Computed values

With r2SCAN+rVV10//rev-vdW-DF2, we obtain for the ligand detachment step from AlH₂(hfac)* to AlH₂* + hfac* at the Ru(0001) surface (hfac: hexafluoroacetylacetonate) (remark: this method puts whole depositions too far uphill) a ΔEr (each adsorbed species calculated separately) of 0.95 eV.
Calculations on the reaction iPrOH → OiPr* + H* (by O-H scission; iPrOH = isopropanol) on clean molybdenum (110) surface (in-plane cell area 1.12 nm²) with r2SCAN+rVV10 (remark: not checked against measurements) yield a reaction energy with the products still adsorbed, referenced to the separated reactants of -2.86 eV.